1. Na2Li2TiS2O2 (space group C2/m), pressurized to 4 GPa: DFT (PBEsol) cell volume per atom 13 Å³/atom
2. ordered In0.125Ga0.125Al0.75P (space group Cm): DFT (r2SCAN) cell volume per atom 21 Å³/atom